According to HSE06 on r²SCAN geometries, an In atom (neighbours O at 2.08, 2.10, 2.13, 2.16, 2.21 and 2.47 Å; nearest metal In at 3.12 Å; 5.01 Å from the defect) at an O vacancy (charge +1; the missing O was bonded to 2 In, 1 Ga and 1 Zn; nearest metals In at 1.7 Å, In at 1.9 Å, Ga at 2.2 Å, Zn at 3.0 Å and Ga at 3.4 Å) in amorphous In-Ga-Zn oxide (In:Ga:Zn = 3:1:2) (remark: not checked against measurements; a learned potential made the glass; it may ionize in a larger cell; this method's Ga and In couplings were 30 to 70% too small in two measured radicals; the isotropic part lacks core polarization; this form is never the stable one in HSE06) has an isotropic hyperfine parameter a for In-115 of 41.6 MHz, a smallest-magnitude eigenvalue of the In-115 hyperfine matrix of 39.8 MHz, an intermediate-magnitude principal value of the ¹¹⁵In hyperfine tensor of 40.0 MHz and a ¹¹⁵In hyperfine coupling tensor principal component (largest in magnitude) of 45.0 MHz.